Calculated properties

| Formula | Space group | Case | Method | Remark | Result | measured |
|---|---|---|---|---|---|---|
| ordered Ga0.5Al0.5Sb | P3m1, #156 | +1% strain applied along the [1-100] axis | DFT (LDA) | - | lattice constant a 4.324 Å; lattice constant c 7.072 Å; density 4.967 g/cm³; mean distance to the nearest neighbour 2.637 Å; shortest distance from Al to its first shell of neighbours 2.642 Å; longest distance from Al to its first shell of neighbours 2.666 Å | - |
| AlGa2YN4 | Pm, #6 | - | DFT (LDA) | - | electron effective mass 0.19 electron masses | - |
| ordered Hf0.5Zr0.5S2 | P-3m1, #164 | - | r2SCAN+rVV10 | - | calculated smallest direct gap 1.714 eV | - |
| BaFe2PbO6 | P4/mmm | on the lattice of SrFe2PbO6 | AM05 | - | magnetic moment 0.7 μB per atom | - |
| VTaO4 | Cmmm, #65 | - | DFT (r2SCAN) | - | volume 11 Å³ per atom | - |
| Li3AsTe4 | I-42m, #121 | - | PET-OMAD-S (machine-learned potential) | without LO-TO splitting | highest zone-center phonon 389 cm⁻¹ | - |
| MgHgS2 | P-4m2 | -3.6% biaxial strain in the (001) plane | DFT (PBE) | - | volume 24 Å³ per atom | - |
| WC-type niobium(III) nitride | P-6m2, #187 | (0001)-plane biaxial strain: -1% | PET-MAD-S 1.6 (machine-learned potential) | without LO-TO splitting | highest zone-center phonon 525 cm⁻¹ | - |
| Fe2Hf | Fd-3m, #227 | - | DFT (LDA) | - | density of states within about 0.2 eV of the Fermi level 1.298 states/eV per atom; spin polarisation near the Fermi level -8.72 %; largest spin moment on one atom 1.419 μB | - |
| NbNiO4 | P2/c, #13 | - | DFT (PBEsol) | - | formation energy -1.8 eV per atom | - |
| Ti2Si3C5 | P3m1, #156 | uniaxial [0001] strain of +1%, laterally clamped | DFT (PBEsol) | doubtful | hole mass (harmonic mean over directions) 0.839 m_e | - |
| NiPtTl4H4 | P4/mmm, #123 | - | MACE-MPA-0 (machine-learned potential) | - | lowest optical phonon at the zone centre (negative if imaginary) -40.38 cm⁻¹ | - |
| HfTiO4 | Cm | +1% biaxial strain in the (010) plane | PW91 | - | calculated band gap 3.1 eV | HfTiO4 (orthorhombic, Pbcn): optical gap 3.42 eV (film, annealed, indirect allowed transition, XPS Hf:Ti 0.38:0.62, optical absorption) |
| PtPdSe3S | P21 | - | rev-vdW-DF2 | - | lattice constant a 5.814 Å; lattice constant b 5.677 Å; lattice constant c 7.907 Å; density 7.261 g/cm³; mean distance to the nearest neighbour 2.378 Å; β of the conventional cell 91.29 ° | - |
| AlBAs2 | R3m, #160 | using the GaBAs2 cell parameters | hybrid DFT (HSE06) | - | calculated smallest direct gap 1.363 eV | - |
| hafnium dioxide | Pca2_1, #29 | +1% strain applied along the [100] axis | DFT (PBE) | - | hole mass (harmonic mean over directions) 1.957 m_e; energy relative to the unstrained cell 0.895 meV/atom; uniaxial stress, positive in tension 2.771 GPa | - |